Relaxed structures from a DFT study of an extra Cl atom in amorphous Ta50N32O18

They can include metastable forms, forms that only their symmetry keeps from distorting, and reference structures, such as a clean host or a free molecule. Many lattices were held, and may come from another functional. Learned potentials proposed many of the starting structures, and made any amorphous part.

A cell of the glass after its guest was taken out (36 N, 20 O and 56 Ta atoms), relaxed in r2SCAN:
112
Lattice="11.3117 -0.0504 -0.1958 -0.054 11.1777 -0.075 -0.2001 -0.0748 10.9276" pbc="T T T"
N 7.971 3.379 0.037
N 6.942 6.154 0.297
O 3.605 0.535 0.47
Ta 9.636 2.155 0.485
N 1.569 5.934 0.581
O 0.672 9.862 0.559
Ta 3.529 4.599 0.668
Ta 11.027 7.056 0.719
Ta 9.985 10.04 0.656
N 5.431 3.808 0.828
O 0.296 2.355 0.941
Ta 8.955 5.13 0.979
N 4.331 6.619 1.077
Ta 7.649 7.969 1.141
Ta 0.449 4.35 1.235
O 7.981 1.103 1.264
Ta 6.656 10.595 1.37
N 2.99 9.078 1.517
Ta 6.956 2.825 1.761
N 2.44 3.444 1.928
O 10.403 0.535 2.002
N 9.296 6.939 2.118
N 8.477 9.749 2.111
Ta 5.715 5.513 2.195
Ta 2.505 6.814 2.183
Ta 4.848 8.419 2.236
Ta 3.695 11.036 2.151
O 5.494 1.089 2.269
Ta 1.066 9.15 2.522
N 7.657 4.647 2.684
O 1.775 0.123 2.807
Ta 0.642 1.897 2.865
N 6.652 7.359 3.065
Ta 9.811 8.579 3.287
Ta 8.85 0.474 3.377
Ta 9.463 3.625 3.376
N 0.207 3.878 3.397
Ta 3.291 4.159 3.575
N 7.811 2.222 3.794
Ta 0.135 5.923 3.924
N 2.302 5.937 4.035
Ta 6.875 9.346 4.03
Ta 8.314 6.25 4.071
O 3.856 0.265 4.314
Ta 6.01 1.197 4.334
O 2.084 2.338 4.309
N 0.097 9.783 4.264
Ta 6.526 3.936 4.406
N 4.85 8.726 4.382
O 4.62 2.906 4.459
N 8.801 10.009 4.576
Ta 2.883 7.945 4.722
Ta 1.913 10.607 4.843
Ta 5.562 6.672 4.912
N 10.059 7.169 5
Ta 10.378 11.083 5.379
Ta 0.346 2.843 5.494
Ta 8.588 2.316 5.834
Ta 3.298 1.965 5.943
N 7.334 7.003 5.931
Ta 0.389 8.344 5.916
Ta 2.106 5.33 6.048
Ta 4.658 10.264 5.95
N 5.71 4.814 6.106
Ta 8.677 8.655 6.124
N 6.653 9.591 6.122
N 3.875 6.773 6.2
N 5.273 1.066 6.304
Ta 10.586 5.587 6.539
N 10.491 1.662 6.55
O 0.817 10.331 6.583
O 9.016 10.679 6.935
Ta 7.6 5.164 7.04
Ta 5.658 2.935 7.09
N 0.69 4.159 7.059
Ta 7.059 0.237 7.2
N 3.453 3.651 7.235
O 9.111 3.815 7.317
Ta 6.19 8.215 7.602
Ta 4.442 5.44 7.694
Ta 2.813 7.847 7.67
Ta 2.298 0.171 7.807
N 0.586 7.33 7.765
N 9.267 6.202 8.018
N 8.175 8.505 8.228
Ta 10.145 0.701 8.431
Ta 1.818 3.029 8.418
N 6.244 6.226 8.548
Ta 10.287 8.106 8.631
O 10.724 9.954 8.631
O 0.845 1.245 8.749
Ta 7.843 2.589 8.741
N 2.48 9.647 8.768
Ta 4.54 9.99 8.938
O 7.942 0.438 9.051
N 5.739 2.458 9.131
Ta 9.991 4.561 9.229
N 9.789 2.482 9.4
Ta 1.14 6.096 9.423
Ta 8.02 6.749 9.583
O 4.27 5.124 9.726
N 2.816 7.22 9.733
Ta 7.345 9.692 9.704
N 0.622 4.163 9.818
Ta 4.155 1.474 9.875
Ta 6.244 4.433 9.926
O 2.94 2.984 10.085
Ta 4.87 7.17 10.121
O 5.723 10.898 10.357
O 9.996 0.345 10.478
Ta 2.043 8.862 10.539
N 9.205 8.276 10.617

A cell of the glass with one added Cl atom (1 Cl, 36 N, 20 O and 56 Ta atoms), relaxed in r2SCAN:
113
Lattice="11.3117 -0.0504 -0.1958 -0.054 11.1777 -0.075 -0.2001 -0.0748 10.9276" pbc="T T T"
N 7.966 3.358 0.023
N 6.88 6.185 0.279
Ta 9.616 2.155 0.517
Ta 3.641 4.715 0.486
N 1.351 6.109 0.513
O 0.532 9.534 0.548
N 5.406 3.678 0.736
Ta 10.957 7.156 0.749
Ta 9.885 9.996 0.655
O 3.466 1.124 0.813
Ta 8.916 5.128 0.987
O 0.298 2.354 1.063
N 4.207 6.684 1.081
Ta 0.397 4.384 1.225
Ta 7.527 7.975 1.161
O 7.993 1.063 1.295
N 3.024 9.481 1.384
Ta 6.582 10.614 1.41
Ta 6.958 2.778 1.781
N 2.405 4.082 1.903
O 10.37 0.419 1.994
N 9.217 6.955 2.089
N 8.409 9.72 2.129
Ta 5.659 5.497 2.172
Ta 2.397 6.507 2.228
Ta 4.609 8.419 2.201
Ta 3.694 0.038 2.263
O 5.555 1.127 2.346
Ta 1.167 9.066 2.542
N 7.606 4.625 2.667
O 1.688 0.108 2.817
Ta 0.419 1.783 3.004
N 6.568 7.303 3.031
Ta 9.786 8.562 3.289
Ta 8.819 0.45 3.363
Ta 9.407 3.595 3.389
N 0.131 3.81 3.466
Ta 3.485 4.22 3.557
N 7.791 2.188 3.825
Ta 0.099 5.819 4.007
Ta 8.303 6.238 4.042
Ta 6.836 9.28 3.965
N 2.249 5.806 4.124
O 2.01 2.288 4.192
N 0.088 9.716 4.226
O 3.835 0.27 4.322
N 4.799 8.683 4.331
Ta 6.006 1.188 4.429
Ta 6.535 3.91 4.397
O 4.647 2.832 4.454
N 8.766 9.98 4.557
Ta 2.867 7.83 4.655
Ta 1.89 10.58 4.809
Ta 5.558 6.631 4.883
N 10.042 7.148 4.979
Ta 10.375 11.052 5.352
Ta 0.378 2.802 5.569
Ta 3.192 2.075 5.856
Ta 8.603 2.273 5.855
N 7.332 6.98 5.918
Ta 0.37 8.314 5.896
Ta 4.613 10.236 5.914
N 5.706 4.797 6.067
Ta 2.13 5.234 6.102
Ta 8.661 8.619 6.096
N 6.609 9.54 6.084
N 3.85 6.755 6.176
N 5.186 1.043 6.395
Ta 10.531 5.538 6.519
N 10.505 1.581 6.628
O 0.793 10.312 6.552
O 8.969 10.611 6.892
Ta 5.672 2.916 7.049
Ta 7.615 5.149 7.002
Ta 7.058 0.191 7.138
N 3.502 3.679 7.222
N 0.621 4.192 7.165
O 9.132 3.793 7.3
Ta 2.34 0.154 7.601
Ta 4.511 5.473 7.646
Ta 2.826 7.854 7.648
Ta 6.168 8.196 7.566
N 0.581 7.291 7.72
N 9.237 6.188 8.005
N 8.144 8.518 8.201
Ta 9.937 0.61 8.438
Ta 1.881 3.225 8.364
N 6.302 6.224 8.475
Ta 10.271 8.069 8.584
O 10.651 9.926 8.601
Ta 7.84 2.579 8.72
N 2.405 9.639 8.688
Ta 4.454 10.095 8.942
O 7.89 0.394 9.014
O 3.707 0.765 9.055
N 5.786 2.553 9.076
Ta 9.947 4.543 9.243
Cl 0.958 1.131 9.428
N 9.758 2.458 9.414
Ta 1.125 6.093 9.39
Ta 8.016 6.769 9.562
O 4.392 5.213 9.661
N 2.821 7.199 9.693
Ta 7.198 9.638 9.711
N 0.56 4.181 9.899
Ta 6.349 4.483 9.87
O 3.041 3.104 10.051
Ta 4.862 7.251 10.128
Ta 4.534 1.908 10.44
O 5.64 11.034 10.439
O 9.886 0.306 10.495
Ta 2.121 8.87 10.462
N 9.074 8.296 10.609

A cell of the glass after its guest was taken out (36 N, 20 O and 56 Ta atoms), relaxed in r2SCAN:
112
Lattice="11.3117 -0.0504 -0.1958 -0.054 11.1777 -0.075 -0.2001 -0.0748 10.9276" pbc="T T T"
N 7.982 3.346 -0.006
N 6.877 6.178 0.263
Ta 9.656 2.147 0.492
Ta 3.628 4.705 0.494
N 1.366 6.117 0.52
O 0.527 9.476 0.557
Ta 9.891 10.022 0.623
N 5.404 3.658 0.72
Ta 10.973 7.176 0.752
O 3.475 1.133 0.87
O 0.345 2.349 1.038
Ta 8.921 5.131 0.972
N 4.207 6.678 1.077
O 8.012 1.056 1.249
Ta 0.405 4.382 1.208
Ta 7.526 7.976 1.154
N 3.025 9.498 1.374
Ta 6.587 10.619 1.411
Ta 6.978 2.773 1.757
N 2.397 4.092 1.921
O 10.379 0.43 1.977
N 9.21 6.96 2.066
N 8.419 9.721 2.106
Ta 5.659 5.478 2.157
Ta 2.414 6.481 2.25
Ta 4.598 8.415 2.195
Ta 3.706 0.035 2.304
O 5.562 1.126 2.365
N 7.604 4.621 2.649
Ta 1.185 9.057 2.558
O 1.694 0.102 2.856
Ta 0.444 1.797 2.972
N 6.565 7.298 3.017
Ta 8.815 0.446 3.34
Ta 9.786 8.56 3.273
Ta 9.409 3.593 3.359
N 0.131 3.815 3.458
Ta 3.463 4.191 3.599
N 7.789 2.184 3.803
Ta 0.115 5.808 4.029
Ta 8.308 6.238 4.029
Ta 6.828 9.288 3.956
O 2.052 2.342 4.167
N 2.27 5.81 4.16
N 0.082 9.714 4.219
N 4.802 8.688 4.326
O 3.802 0.3 4.386
Ta 6.022 1.19 4.439
Ta 6.541 3.914 4.395
O 4.664 2.838 4.514
N 8.753 9.98 4.546
Ta 2.87 7.85 4.667
Ta 1.87 10.581 4.844
Ta 5.556 6.63 4.858
N 10.034 7.14 4.974
Ta 10.355 11.062 5.318
Ta 0.389 2.826 5.536
Ta 8.603 2.287 5.833
Ta 3.17 2.026 5.886
N 7.322 6.982 5.916
Ta 0.359 8.306 5.888
Ta 4.635 10.241 5.913
N 5.71 4.785 6.07
Ta 2.148 5.239 6.137
Ta 8.655 8.619 6.088
N 6.61 9.557 6.082
N 3.914 6.801 6.2
N 5.213 1.012 6.415
N 10.514 1.603 6.571
Ta 10.56 5.556 6.55
O 0.751 10.299 6.55
O 9.018 10.611 6.896
Ta 7.608 5.148 7.009
Ta 5.672 2.9 7.056
Ta 7.133 0.192 7.158
N 0.637 4.175 7.16
N 3.463 3.642 7.265
O 9.122 3.796 7.298
Ta 4.511 5.447 7.643
Ta 2.814 7.841 7.645
Ta 6.146 8.192 7.559
Ta 2.079 0.27 7.73
N 0.559 7.295 7.732
N 9.233 6.204 8.007
N 8.121 8.535 8.195
Ta 10.085 0.652 8.403
Ta 1.827 3.118 8.398
N 6.28 6.229 8.48
Ta 10.257 8.101 8.585
O 10.743 9.955 8.593
Ta 7.867 2.56 8.723
N 2.372 9.663 8.667
Ta 4.409 10.11 8.922
O 7.952 0.389 9.036
O 3.533 0.748 9.128
N 5.781 2.503 9.074
Ta 9.946 4.552 9.238
N 9.819 2.45 9.386
Ta 1.099 6.088 9.402
Ta 7.995 6.777 9.554
O 4.355 5.191 9.653
N 2.792 7.215 9.69
Ta 7.183 9.663 9.705
N 0.57 4.168 9.915
Ta 6.329 4.463 9.862
O 2.986 3.073 10.079
Ta 4.828 7.241 10.1
Ta 4.5 1.889 10.435
Ta 2.108 8.891 10.447
O 5.604 11.02 10.422
O 10.069 0.319 10.462
N 9.08 8.306 10.589

A cell of the glass with one added Cl atom (1 Cl, 36 N, 20 O and 56 Ta atoms), relaxed in r2SCAN:
113
Lattice="11.3117 -0.0504 -0.1958 -0.054 11.1777 -0.075 -0.2001 -0.0748 10.9276" pbc="T T T"
N 9.071 8.367 -0.16
Ta 2.151 8.424 -0.042
N 7.98 3.298 0.081
N 1.51 6.477 0.194
N 7.086 6.101 0.342
Ta 9.65 2.105 0.528
Ta 3.79 4.606 0.514
O 0.38 9.211 0.55
Ta 10.828 7.154 0.683
Ta 9.82 9.993 0.701
O 3.674 1.376 0.856
N 5.519 3.846 0.921
Ta 8.945 5.072 0.991
O 0.308 2.358 1.114
Ta 0.456 4.357 1.057
N 4.312 6.615 1.072
Ta 7.464 7.97 1.248
O 7.967 1.056 1.312
N 3.102 9.542 1.447
Ta 6.547 10.61 1.393
Ta 7.001 2.797 1.842
N 2.398 4.165 1.861
O 10.296 0.435 1.981
Ta 2.373 6.439 2.092
Ta 3.748 0.142 2.214
N 9.323 6.86 2.215
Ta 4.566 8.379 2.24
N 8.325 9.718 2.182
Ta 5.699 5.538 2.334
O 5.637 1.149 2.369
O 1.688 0.108 2.629
Ta 1.253 9.085 2.659
N 7.628 4.636 2.756
Ta 0.333 1.726 3.076
N 6.599 7.313 3.143
Ta 9.775 8.595 3.296
Ta 8.753 0.466 3.377
Ta 9.39 3.562 3.455
N 0.123 3.738 3.527
Ta 3.531 4.232 3.533
Ta -0.004 5.842 3.815
N 7.725 2.183 3.864
N 2.135 5.727 4.029
Ta 6.828 9.291 4.006
Ta 8.291 6.235 4.129
O 3.9 0.229 4.235
N 0.061 9.825 4.18
O 1.937 1.982 4.301
O 4.631 2.814 4.439
N 4.766 8.652 4.356
Ta 5.962 1.127 4.473
Ta 6.522 3.902 4.508
Ta 2.871 7.711 4.527
N 8.767 10.005 4.571
Ta 1.805 10.968 4.696
N 10.095 7.197 4.947
Ta 5.537 6.663 5.084
Ta 10.408 -0.083 5.42
Ta 0.344 2.87 5.592
Ta 0.431 8.419 5.788
Ta 3.166 2.183 5.926
Ta 8.526 2.253 5.883
Ta 2.139 5.105 6.02
N 7.401 6.975 5.982
Ta 4.586 10.061 5.952
N 3.65 6.546 6.102
Ta 8.732 8.653 6.123
N 6.664 9.535 6.097
N 5.687 4.769 6.182
N 5.158 0.94 6.414
Ta 10.645 5.724 6.452
O 0.858 10.396 6.465
N 10.432 1.638 6.562
O 9.013 10.648 6.943
Ta 7.609 5.09 7.045
Ta 5.609 2.853 7.149
Ta 7.035 0.148 7.206
N 3.456 3.744 7.268
N 0.581 4.264 7.256
O 8.979 3.639 7.425
N 0.757 7.266 7.488
N 3.204 9.89 7.47
Ta 2.927 7.823 7.6
Ta 6.338 8.151 7.627
Ta 4.493 5.512 7.728
Ta 2.252 0.413 7.766
N 9.313 6.091 7.946
N 8.363 8.482 8.247
Ta 10.159 0.658 8.439
Ta 10.486 8.067 8.433
Ta 1.852 3.137 8.492
N 6.398 6.162 8.591
O 10.793 9.927 8.578
O 0.724 1.398 8.68
Ta 7.8 2.488 8.792
Ta 4.531 9.892 8.972
O 7.839 0.37 9.095
Ta 1.127 6.001 9.121
N 5.678 2.483 9.198
Ta 10.015 4.464 9.181
N 9.765 2.411 9.44
Ta 8.207 6.737 9.562
O 4.395 5.285 9.731
Ta 7.351 9.617 9.733
N 3.609 8.302 9.758
Ta 4.17 1.437 9.926
Ta 6.378 4.42 9.947
N 0.627 4.113 9.997
O 3.076 3.113 10.051
Cl 2.041 10.76 10.067
Ta 5.27 7.212 10.22
O 5.552 10.959 10.435
O 10.045 0.261 10.497

A cell of the glass after its guest was taken out (36 N, 20 O and 56 Ta atoms), relaxed in r2SCAN:
112
Lattice="11.3117 -0.0504 -0.1958 -0.054 11.1777 -0.075 -0.2001 -0.0748 10.9276" pbc="T T T"
N 9.09 8.366 -0.158
Ta 2.137 8.36 -0.056
N 7.989 3.317 0.088
N 1.535 6.419 0.19
N 7.075 6.103 0.346
Ta 9.655 2.116 0.53
Ta 3.78 4.632 0.512
O 0.44 9.28 0.517
O 3.522 1.024 0.579
Ta 10.85 7.135 0.643
Ta 9.851 9.991 0.698
N 5.502 3.832 0.901
Ta 0.478 4.362 1.047
Ta 8.949 5.084 1.015
N 4.297 6.648 1.061
O 0.296 2.37 1.154
Ta 7.462 7.983 1.241
O 7.963 1.074 1.315
N 3.051 9.526 1.373
Ta 6.563 10.619 1.394
Ta 6.986 2.809 1.834
N 2.409 4.146 1.879
O 10.294 0.446 1.985
Ta 2.379 6.451 2.104
Ta 3.69 0.089 2.166
N 9.33 6.873 2.213
Ta 4.579 8.412 2.231
N 8.34 9.724 2.179
O 5.54 1.164 2.294
Ta 5.704 5.557 2.305
Ta 1.239 9.09 2.63
O 1.678 0.131 2.659
N 7.625 4.643 2.757
Ta 0.317 1.735 3.122
N 6.595 7.33 3.144
Ta 9.779 8.6 3.293
Ta 8.761 0.477 3.374
Ta 9.378 3.564 3.486
Ta 3.541 4.254 3.544
N 0.121 3.734 3.561
Ta -0.011 5.833 3.814
N 7.717 2.181 3.864
N 2.134 5.75 4.039
Ta 6.832 9.308 4.011
Ta 8.295 6.249 4.131
O 3.886 0.206 4.233
N 0.067 9.812 4.188
Ta 5.938 1.14 4.423
O 1.898 1.941 4.394
N 4.765 8.663 4.355
O 4.609 2.831 4.465
Ta 6.519 3.916 4.491
Ta 2.871 7.734 4.533
N 8.766 10.023 4.572
Ta 1.821 10.892 4.702
N 10.089 7.201 4.954
Ta 5.544 6.673 5.073
Ta 10.363 11.09 5.36
Ta 0.334 2.875 5.646
Ta 0.419 8.407 5.801
Ta 8.528 2.215 5.888
Ta 4.57 10.111 5.919
Ta 3.173 2.128 5.983
Ta 2.141 5.13 6.019
N 7.402 6.995 5.975
N 3.653 6.584 6.12
Ta 8.726 8.682 6.131
N 6.645 9.555 6.1
N 5.691 4.805 6.171
N 5.142 1.006 6.358
Ta 10.636 5.702 6.449
O 0.851 10.391 6.482
N 10.463 1.625 6.621
Ta 7.624 5.103 7.029
O 9 10.681 6.951
Ta 5.616 2.898 7.123
Ta 6.908 0.16 7.257
N 3.456 3.738 7.274
N 0.61 4.262 7.27
O 9.007 3.654 7.401
N 0.741 7.245 7.491
N 3.183 9.867 7.51
Ta 6.352 8.15 7.623
Ta 4.49 5.521 7.726
Ta 2.902 7.822 7.652
Ta 2.259 0.368 7.825
N 9.308 6.101 7.948
N 8.368 8.494 8.244
Ta 10.159 0.634 8.469
Ta 1.856 3.101 8.523
Ta 10.488 8.055 8.455
N 6.4 6.174 8.582
O 10.83 9.915 8.595
O 0.787 1.278 8.829
Ta 7.835 2.513 8.773
Ta 4.611 9.908 8.923
O 7.869 0.392 9.097
N 5.729 2.505 9.136
Ta 1.113 5.963 9.11
Ta 10.005 4.476 9.194
N 9.789 2.416 9.448
Ta 8.201 6.745 9.568
O 4.418 5.288 9.733
Ta 7.379 9.636 9.743
N 3.587 8.405 9.766
Ta 4.206 1.429 9.857
Ta 6.395 4.425 9.933
N 0.628 4.073 9.994
O 3.11 3.095 10.06
Ta 5.25 7.238 10.202
O 5.609 10.95 10.412
O 10.058 0.271 10.512

A cell of the glass after its guest was taken out (36 N, 20 O and 56 Ta atoms), relaxed in r2SCAN:
112
Lattice="11.3117 -0.0504 -0.1958 -0.054 11.1777 -0.075 -0.2001 -0.0748 10.9276" pbc="T T T"
N 7.998 3.372 0.053
N 6.925 6.173 0.291
Ta 9.669 2.15 0.525
Ta 3.735 4.627 0.533
N 1.341 6.138 0.524
O 0.504 9.533 0.585
O 3.526 1.049 0.663
Ta 9.841 10.028 0.677
Ta 10.973 7.198 0.764
N 5.493 3.838 0.853
Ta 8.958 5.143 0.995
O 0.343 2.353 1.083
N 4.237 6.646 1.079
Ta 7.546 7.982 1.156
O 7.996 1.102 1.289
Ta 0.421 4.382 1.256
N 3.06 9.384 1.283
Ta 6.606 10.637 1.397
Ta 6.998 2.826 1.792
O 10.337 0.464 1.981
N 2.463 4.075 1.952
N 9.232 6.96 2.11
Ta 3.741 0.021 2.177
Ta 2.416 6.521 2.203
Ta 4.676 8.405 2.201
N 8.39 9.727 2.17
O 5.571 1.151 2.278
Ta 5.713 5.555 2.256
Ta 1.18 9.079 2.551
O 1.72 0.093 2.672
N 7.642 4.647 2.718
Ta 0.407 1.756 3.041
N 6.601 7.36 3.062
Ta 9.803 8.575 3.296
Ta 8.812 0.459 3.383
Ta 9.44 3.596 3.411
N 0.195 3.774 3.493
Ta 3.573 4.278 3.563
N 7.808 2.197 3.846
Ta 0.099 5.818 4.005
Ta 6.87 9.296 3.978
N 2.241 5.793 4.102
Ta 8.33 6.256 4.081
O 3.901 0.282 4.191
N 0.125 9.747 4.225
Ta 5.992 1.205 4.383
O 1.907 1.908 4.448
Ta 6.541 3.897 4.449
N 4.815 8.706 4.361
O 4.59 2.863 4.556
Ta 2.918 7.809 4.585
N 8.8 10.004 4.581
Ta 1.887 10.792 4.705
Ta 5.579 6.675 4.961
N 10.096 7.169 5.008
Ta 10.397 11.061 5.365
Ta 0.342 2.852 5.587
Ta 8.599 2.287 5.867
N 7.393 6.99 5.941
Ta 0.434 8.37 5.886
Ta 3.261 1.942 6.029
Ta 4.534 10.063 6.048
N 5.748 4.78 6.124
Ta 2.094 5.183 6.088
N 3.799 6.564 6.088
Ta 8.722 8.656 6.121
N 6.668 9.587 6.058
N 5.238 0.944 6.328
O 0.848 10.383 6.501
N 10.506 1.624 6.592
Ta 10.583 5.567 6.558
O 9.056 10.644 6.969
Ta 5.662 2.865 7.106
Ta 7.628 5.139 7.061
Ta 7.057 0.179 7.18
N 0.648 4.151 7.193
N 3.455 3.629 7.282
O 9.136 3.793 7.33
Ta 2.852 7.699 7.539
Ta 6.262 8.181 7.55
N 3.115 9.68 7.602
Ta 4.502 5.417 7.66
N 0.638 7.328 7.722
Ta 2.271 0.238 7.981
N 9.27 6.188 8.036
N 8.216 8.529 8.226
Ta 10.16 0.678 8.463
Ta 1.829 3.047 8.516
N 6.276 6.213 8.542
Ta 10.326 8.095 8.604
O 10.911 9.927 8.642
Ta 7.84 2.544 8.747
O 0.786 1.298 8.868
Ta 4.637 9.902 8.947
O 7.916 0.431 9.055
N 5.726 2.486 9.152
Ta 9.986 4.549 9.265
N 9.783 2.471 9.422
Ta 1.139 6.117 9.418
Ta 8.026 6.758 9.579
O 4.293 5.204 9.671
N 2.731 7.464 9.7
Ta 7.327 9.695 9.722
Ta 4.172 1.401 9.874
N 0.625 4.189 9.933
Ta 6.312 4.441 9.909
O 3.042 3.038 10.09
Ta 4.824 7.253 10.059
Ta 2.056 9.139 10.413
O 5.625 10.988 10.414
O 10.017 0.314 10.49
N 9.099 8.294 10.619

A cell of the glass after its guest was taken out (36 N, 20 O and 56 Ta atoms), relaxed in r2SCAN:
112
Lattice="11.3117 -0.0504 -0.1958 -0.054 11.1777 -0.075 -0.2001 -0.0748 10.9276" pbc="T T T"
N 8.017 3.331 0.049
N 1.66 6.777 0.148
N 7.065 6.059 0.302
Ta 9.683 2.139 0.516
Ta 3.797 4.491 0.465
O 0.602 9.335 0.549
O 3.541 0.629 0.57
Ta 9.891 10.023 0.645
Ta 10.977 7.205 0.664
N 5.519 3.765 0.882
Ta 8.985 5.098 0.936
O 0.383 2.354 1.096
Ta 0.479 4.33 1.089
N 4.363 6.466 1.061
Ta 7.617 7.967 1.117
O 8.002 1.055 1.235
Ta 6.605 10.61 1.436
Ta 7.065 2.776 1.809
N 2.422 4.315 1.853
O 10.333 0.466 1.987
Ta 4.885 8.346 2.042
Ta 2.457 6.61 2.074
N 8.428 9.73 2.111
N 9.405 6.838 2.185
N 2.949 8.904 2.231
Ta 3.665 11.018 2.156
O 5.481 1.056 2.287
Ta 5.753 5.473 2.297
O 1.688 0.04 2.694
N 7.681 4.623 2.708
Ta 0.986 9.126 2.665
N 6.619 7.348 3.026
Ta 0.37 1.769 3.063
Ta 9.725 8.578 3.28
Ta 8.791 0.474 3.379
Ta 9.425 3.555 3.416
N 0.176 3.787 3.491
Ta 3.549 4.309 3.55
Ta -0.022 5.884 3.74
N 7.752 2.182 3.829
N 2.126 5.845 3.967
Ta 6.79 9.347 4.012
Ta 8.286 6.231 4.086
O 3.854 0.201 4.242
O 1.935 1.95 4.344
N 4.809 8.663 4.339
N -0.028 9.9 4.25
Ta 5.944 1.177 4.39
O 4.574 2.843 4.434
Ta 6.533 3.896 4.465
Ta 2.876 7.857 4.454
N 8.713 10.008 4.577
Ta 1.779 10.959 4.801
Ta 5.508 6.663 4.975
N 9.994 7.202 4.981
Ta 10.348 -0.084 5.487
Ta 0.35 2.823 5.612
Ta 0.352 8.386 5.719
Ta 8.53 2.279 5.879
Ta 2.123 5.204 5.932
N 7.332 6.994 5.917
Ta 4.571 10.227 5.878
Ta 3.187 2.112 5.98
N 3.705 6.652 6.027
N 5.681 4.809 6.131
Ta 8.613 8.667 6.133
N 6.584 9.588 6.132
N 5.162 1.058 6.317
Ta 10.635 5.665 6.466
O 0.81 10.334 6.513
N 10.45 1.649 6.628
Ta 7.607 5.134 7.019
O 8.936 10.689 6.966
Ta 5.623 2.93 7.128
N 0.647 4.234 7.204
Ta 6.905 0.217 7.273
N 3.453 3.739 7.269
O 9.043 3.723 7.378
Ta 2.685 7.878 7.401
N 0.534 7.343 7.539
Ta 6.171 8.2 7.611
Ta 4.456 5.57 7.668
Ta 2.287 0.131 7.822
N 9.294 6.141 7.947
N 8.185 8.479 8.216
Ta 10.155 0.68 8.455
Ta 1.874 3.065 8.459
N 6.327 6.186 8.543
Ta 10.3 8.106 8.489
O 10.747 9.942 8.589
N 2.388 9.501 8.651
O 0.886 1.244 8.76
Ta 7.906 2.566 8.78
Ta 4.463 9.841 8.991
O 7.928 0.439 9.111
N 5.753 2.427 9.123
Ta 1.215 6.139 9.13
Ta 10.101 4.566 9.206
N 9.873 2.487 9.431
Ta 8.116 6.704 9.546
O 4.32 5.262 9.687
Ta 7.347 9.668 9.701
Ta 4.273 1.27 9.862
Ta 6.349 4.375 9.878
N 0.764 4.245 10.025
O 3.098 2.922 10.072
Ta 5.208 7.178 10.259
Ta 2.022 8.601 10.392
O 5.666 10.862 10.405
O 10.133 0.321 10.504
N 9.101 8.297 10.584
N 3.953 8.675 10.737

A cell of the glass with one added Cl atom (1 Cl, 36 N, 20 O and 56 Ta atoms), relaxed in r2SCAN:
113
Lattice="11.3117 -0.0504 -0.1958 -0.054 11.1777 -0.075 -0.2001 -0.0748 10.9276" pbc="T T T"
N 7.96 3.333 0.025
N 6.847 6.187 0.289
Ta 9.587 2.141 0.538
Ta 3.646 4.722 0.513
N 1.306 6.127 0.555
O 0.503 9.501 0.586
N 5.395 3.666 0.745
Ta 9.848 10.014 0.658
Cl 0.83 2.036 0.755
Ta 10.942 7.179 0.772
O 3.518 1.122 0.882
Ta 8.873 5.175 0.964
N 4.192 6.687 1.114
Ta 7.505 7.973 1.196
O 7.953 1.053 1.303
Ta 0.405 4.396 1.3
N 3.006 9.5 1.408
Ta 6.557 10.61 1.414
Ta 6.952 2.781 1.803
O 10.312 0.465 1.945
N 2.392 4.185 1.944
N 9.195 6.96 2.106
N 8.375 9.731 2.14
Ta 5.655 5.492 2.188
Ta 4.586 8.425 2.228
Ta 3.698 0.04 2.335
Ta 2.396 6.485 2.271
O 5.545 1.128 2.415
Ta 1.166 9.059 2.582
N 7.6 4.632 2.674
O 1.69 0.073 2.904
N 6.561 7.301 3.056
Ta 0.319 1.67 3.193
Ta 9.394 3.577 3.343
Ta 9.773 8.575 3.295
Ta 8.792 0.487 3.362
N 0.128 3.792 3.471
Ta 3.429 4.186 3.655
N 7.76 2.208 3.841
Ta 6.843 9.3 3.971
Ta 0.1 5.785 4.052
Ta 8.306 6.245 4.066
O 2.089 2.388 4.169
N 2.255 5.825 4.184
N 0.086 9.7 4.257
O 3.813 0.302 4.412
Ta 6.524 3.934 4.42
N 4.803 8.711 4.352
Ta 6.005 1.205 4.483
O 4.659 2.866 4.613
N 8.777 10.005 4.571
Ta 2.879 7.851 4.686
Ta 5.557 6.644 4.889
Ta 1.879 10.576 4.866
N 10.034 7.146 4.998
Ta 10.436 -0.07 5.397
Ta 0.404 2.9 5.546
Ta 3.159 2.036 5.925
Ta 8.604 2.321 5.853
N 7.331 6.995 5.947
Ta 0.349 8.308 5.915
Ta 4.64 10.235 5.936
N 5.724 4.814 6.108
Ta 8.663 8.637 6.107
N 6.63 9.574 6.098
Ta 2.146 5.26 6.162
N 3.908 6.806 6.23
N 5.206 1.004 6.464
N 10.506 1.657 6.554
Ta 10.56 5.586 6.592
O 0.746 10.311 6.572
O 9.067 10.643 6.926
Ta 7.613 5.16 7.042
Ta 7.19 0.204 7.135
Ta 5.665 2.909 7.062
N 0.638 4.218 7.224
N 3.47 3.648 7.29
O 9.125 3.807 7.326
Ta 6.157 8.197 7.571
Ta 2.148 0.182 7.747
Ta 4.507 5.452 7.676
Ta 2.819 7.835 7.682
N 0.566 7.316 7.763
N 9.233 6.208 8.053
N 8.13 8.546 8.21
Ta 10.142 0.701 8.435
Ta 1.809 3.122 8.405
N 6.284 6.235 8.491
Ta 10.257 8.119 8.612
O 10.739 9.957 8.633
Ta 7.862 2.55 8.731
N 2.386 9.633 8.71
O 0.845 1.303 8.787
O 7.915 0.406 9.024
Ta 4.431 10.086 8.975
N 5.786 2.518 9.083
O 3.571 0.727 9.163
Ta 9.936 4.561 9.291
N 9.78 2.465 9.427
Ta 1.096 6.103 9.425
Ta 7.99 6.789 9.579
O 4.374 5.209 9.683
N 2.793 7.208 9.742
Ta 7.19 9.681 9.719
N 0.558 4.197 9.923
Ta 6.34 4.469 9.883
O 3.002 3.097 10.077
Ta 4.837 7.264 10.147
Ta 4.514 1.908 10.441
O 5.613 11.053 10.44
O 9.926 0.292 10.469
Ta 2.095 8.883 10.497
N 9.052 8.311 10.61
